formula & system & experiment & method & remark & result \\
\hline
Mo2B contact on CdTe(001) & - & - & r2SCAN with HSE06 band edges & this method failed its lab check & n-type barrier height 0.12 eV; p-type barrier height 1.13 eV \\
X2 oxyorthosilicate-structured Y2SiO5(−111)/Cr(110) interface & - & - & r2SCAN+rVV10 with HSE06 band edges & - & n-type barrier height 2.47 eV \\
Rh2Sb contact on 3C-SiC(001) & - & - & r2SCAN with HSE06 band edges & this method failed its lab check & n-type barrier height 0.84 eV; p-type barrier height 1.38 eV \\
amorphous BeO on Ge & - & - & r2SCAN with hybrid band edges & a learned potential made the glass; this method failed its lab check & conduction band discontinuity (BeO relative to Ge) 4.062 eV; valence band discontinuity (barrier for holes) 3.655 eV \\
Yb contact on α-Ga2O3(11-20) & - & - & r2SCAN with HSE06 band edges & this method failed its lab check & n-type barrier height -0.08 eV; p-type barrier height 4.71 eV \\
P213 CoSi(110) on Fm-3m SrO(100) & - & - & r2SCAN+rVV10 with HSE06 band edges & this method failed a lab check: a barrier's change between two metals on one substrate & n-type barrier height 1.86 eV; p-type barrier height 2.91 eV \\
orthorhombic perovskite-structured LaScO3(100)/Nb(110) interface & - & - & r2SCAN+rVV10 with HSE06 band edges & - & n-type barrier height 1.33 eV \\
Pt3Pb on GaN(10-10) & - & - & r2SCAN with HSE06 band edges & this method failed its lab check & n-type barrier height 1.43 eV; p-type barrier height 1.72 eV \\
BaTiF6(10-10) [R-3m] with a HoHg(100) [Pm-3m] overlayer & - & - & r2SCAN+rVV10 with HSE06 band edges & this method failed a lab check: a barrier's change between two metals on one substrate; 4f levels left out & n-type barrier height 0.45 eV; p-type barrier height 6.19 eV \\
Al(001)/GaAs(001) interface with As termination and Zn on the Ga site & 1.56×10¹⁴ cm⁻² & - & DFT (r2SCAN) & an idealized interface; this method failed its lab check on Si and Ge & n-type Schottky barrier height 0.91 eV; hole barrier height 0.05 eV \\
monolayer PtTe2 on CoSi2(111) & - & - & r2SCAN+rVV10 with HSE06 band edges & this method failed a lab check: a barrier's change between two contacts, against spectra & n-type barrier height 0.867 eV; p-type barrier height -0.215 eV \\
a-La0.8Nb0.2O1.7/GaN heterojunction & - & - & r2SCAN with hybrid band edges & a learned potential made the glass; this method failed a lab check: barrier for electrons & conduction band discontinuity (La0.8Nb0.2O1.7 relative to GaN) 1.71 eV \\
NiF2(100) [P42/mnm] with a NiS(10-11) [R3m] overlayer & - & - & r2SCAN+rVV10 with HSE06 band edges & this method failed a lab check: a barrier's change between two metals on one substrate & n-type barrier height 2.41 eV; p-type barrier height 3.58 eV \\
Sc3In contact on AlN(10-10) & - & - & r2SCAN with HSE06 band edges & this method failed its lab check & n-type barrier height 2.55 eV; p-type barrier height 3.05 eV \\
MoNi4 contact on β-Ga2O3(100) & - & - & r2SCAN with HSE06 band edges & this method failed its lab check & n-type barrier height 0.39 eV; p-type barrier height 3.79 eV \\
WB2 contact on GaN(10-10) & - & - & r2SCAN with HSE06 band edges & this method failed its lab check & n-type barrier height 0.57 eV; p-type barrier height 2.58 eV \\
Be on ZnSe(001) & - & - & r2SCAN with HSE06 band edges & this method failed a lab check: a barrier's change between two contacts on one III–V crystal; this method failed a lab check: a barrier's change between two nitrides or other such compounds on Si or Ge & n-type barrier height 0.88 eV; p-type barrier height 1.42 eV \\
a-GaYO3/Si heterojunction & - & - & r2SCAN with hybrid band edges & a learned potential made the glass; this method failed its lab check & conduction band discontinuity (GaYO3 relative to Si) 1.04 eV; valence band discontinuity (barrier for holes) 3.266 eV \\
Mo(110)/GaS monolayer junction & - & - & r2SCAN+rVV10 with HSE06 band edges & this method failed a lab check: a barrier's change between two contacts, against spectra & n-type barrier height 0.849 eV; p-type barrier height 2.426 eV \\
C substituting for Ge at the NiGe(010)/Ge(001) interface & 1.55×10¹⁴ cm⁻² & - & hybrid DFT (HSE06) & an idealized interface; the same calculation in r2SCAN failed its lab check & n-type Schottky barrier height 0.64 eV; hole barrier height 0.11 eV \\
ScPt3 contact on InAlAs2(001) & - & - & r2SCAN with HSE06 band edges & this method failed its lab check & n-type barrier height 0.67 eV; p-type barrier height 0.69 eV \\
ScPt3 contact on β-Ga2O3(100) & - & - & r2SCAN with HSE06 band edges & this method failed its lab check & n-type barrier height 1.06 eV; p-type barrier height 3.12 eV \\
Pm-3m SmRh(110) on Fm-3m NiO(100) & - & - & r2SCAN+rVV10 with HSE06 band edges & this method failed a lab check: a barrier's change between two metals on one substrate; 4f levels left out & n-type barrier height 2.34 eV; p-type barrier height 2.29 eV \\
TiO2(101) (rutile type)/Pd(001) interface & - & Pd on TiO2: Schottky barrier for electrons 0.67 eV (initial value in air, before hydrogen exposure) & r2SCAN+rVV10 with HSE06 band edges & - & n-type barrier height 0.83 eV \\
Ba3P2O8(0001) [R-3m] with a Ta4AlC3(0001) [P63/mmc] overlayer & - & - & r2SCAN+rVV10 with HSE06 band edges & this method failed a lab check: a barrier's change between two metals on one substrate & n-type barrier height 4.74 eV; p-type barrier height 2.32 eV \\
Pm-3m Pd3Sn(111) on Fm-3m Li2O(111) & - & - & r2SCAN+rVV10 with HSE06 band edges & this method failed a lab check: a barrier's change between two metals on one substrate & n-type barrier height 4.89 eV; p-type barrier height 1.77 eV \\
LaRh2 contact on H-terminated diamond(001) & - & - & r2SCAN with HSE06 band edges & this method failed its lab check & n-type barrier height 3.15 eV; p-type barrier height 2.14 eV \\
TiSe contact on 6H-SiC(000-1) & - & - & r2SCAN with HSE06 band edges & this method failed its lab check & n-type barrier height 1.63 eV; p-type barrier height 1.28 eV \\
YRh on Ga2AsSb(001) & - & - & r2SCAN with HSE06 band edges & this method failed its lab check & n-type barrier height -0.17 eV; p-type barrier height 0.58 eV \\
Si3N4(10−10) (β-silicon nitride type)/Co(0001) interface & - & - & r2SCAN+rVV10 with HSE06 band edges & - & n-type barrier height 3.55 eV \\
ZnO2H2(001) [P212121] with a ZrB2(10-11) [P6/mmm] overlayer & - & - & r2SCAN+rVV10 with HSE06 band edges & this method failed a lab check: a barrier's change between two metals on one substrate & n-type barrier height 0.67 eV; p-type barrier height 4.26 eV \\
HfO2(001) (tetragonal zirconia type)/Ag(001) interface & - & - & r2SCAN+rVV10 with HSE06 band edges & - & n-type barrier height 1.52 eV \\